Task: estimate the HSE06 ΔSCF on r2SCAN+rVV10 geometries result for a Sr atom (bonded to 10 C, and to 2 O of the surface) of intact adsorbed Sr(C5Me5)2 on α-cristobalite SiO2(101) with 4.9 single silanols per nm² (coverage 0.61 per nm²) (remark: its lab check passed, but had no case like this; its calibration, in a metal, may not carry over; at best metastable, as a reacted form is lower).
Answer: core-level Sr 3d5/2 binding energy (from the vacuum level of the adsorbate-free surface, calibrated to one measured line) 138.49 eV